First-principles data

Formula; Symmetry; Theory; Remark; Result
(10-13) Ga2HfSe4 surface; No. 156; r2SCAN; -; surface energy σ 0.5 J/m2
BiI8O8Pr7; No. 99; r2SCAN; -; formation energy per atom -2.7 eV per atom
MgAl2Si2O8; Cmce; r2SCAN; -; high-frequency dielectric constant ε∞ (r2SCAN) 2.94
BaGeN2; C2/c; r2SCAN; -; mean atomic volume 19 Å³/atom
TaFeOsAl; F-43m; RPA on RPBE's orbitals, for r2SCAN's lowest face; -; surface energy γ (RPA) 3.18 J/m2
O7Pb2Ta2; No. 166; r2SCAN; -; net magnetic moment μ 0.0 Bohr magnetons per atom
CuNi11Se2Sn2Te2; No. 99; r2SCAN; the magnetic order is undecided; "largest site-resolved magnetic moment 0.27 μB; magnetization 0.05 T; absolute value of the spin polarization at EF 0.00 %; min(E_non-FM) − EFM -0.2 meV per magnetic atom"
IrRu3Te8; No. 62; r2SCAN; -; formation energy per atom -0.4 eV per atom
Ti2W3N5; Amm2; r2SCAN; -; formation energy per atom -1.0 eV per atom
Gd4O9; No. 8; r2SCAN+rVV10; the magnetic order is undecided; "largest site-resolved magnetic moment 6.85 μB; magnetization 0.00 T; min(E_non-FM) − EFM -2 meV per magnetic atom"
BiF3O3SrTi; No. 7; r2SCAN+rVV10; -; "shear elastic modulus 46 GPa; tensile modulus 115 GPa"
CdPb2S3; No. 11; r2SCAN+rVV10; -; formation energy per atom -0.7 eV per atom
(21-31) Co3Fe4V surface; No. 166; r2SCAN; -; surface energy σ 2.8 J/m2
(1 0 3) AsS3Sc surface; No. 62; r2SCAN; -; surface energy σ 0.1 J/m2
Cd2Li4P2Se; No. 164; r2SCAN; -; mean atomic volume 19 Å³/atom
O13Ti5W; No. 10; r2SCAN; -; net magnetic moment μ 0.0 Bohr magnetons per atom